DFT results

[r2SCAN] La2Ni2In (space group Cmmm), (130) surface, no spin: surface formation energy = 1.04 J/m^2
[PBE] CsCl-type CaPd (space group Pm-3m), (211) surface: surface formation energy = 0.79 J/m^2
[PBE] PtV3(221) surface (space group Pm-3m, #221): surface formation energy = 2.39 J/m^2
[PBE] CsP2Rh2(001) surface (space group I4/mmm, #139), another cut: surface formation energy = 0.50 J/m^2